Simulation summary

AK13 run on hexagonal O₂Si (P6₃22), under +3.38% shear between [112̄0] and [11̄00] (remark: doubtful: the cells may differ in a second way, such as a distortion that only some of them made, so their differences needn't come from the stated change) finished: average high-frequency dielectric constant = 2.022; vs lab value: unstrained O2Si (α-quartz, P3121): electronic permittivity 2.4
r2SCAN meta-GGA run on triclinic As₃HgMgPSi₂ (P1) finished: hole effective mass (harmonic mean over directions) = 0.267 m_0
HSE06 hybrid DFT run on tetragonal AuPd₂Zn₃ (P4/mmm) finished: average volume per atom = 14.8 Å3/atom
r2SCAN meta-GGA run on cubic Si (Ia3̄), biaxially strained by -3% in the (001) plane finished: theoretical energy band gap = 0.00 eV; vs lab value: unstrained Si (BC8, Ia-3): band gap 0.03 eV (direct)
TASK run on hexagonal Br₂ILi (P6₃/mmc), +2% uniaxial deformation along [11̄00], cell otherwise fixed finished: theoretical smallest valence-to-conduction band gap at the same k-point = 1.513 eV
DFT-LDA run on tetragonal BGaN₂ (P4̄m2) (remark: doubtful: the cell and its end members may not have kept one structure) finished: ΔH_mix relative to BN (F4̄3m) and GaN (F4̄3m) = 357.7 meV/atom
r2SCAN meta-GGA run on NiSn (P63/mmc), +1.5% uniaxial strain along [0001], other dimensions held finished: theoretical energy band gap = 0.00 eV
HSE06 hybrid DFT run on tetragonal MgRu₂W (P4/mmm) (remark: doubtful: it includes the strain energy of another functional's geometry) finished: formation energy from the elements = -0.21 eV atom⁻¹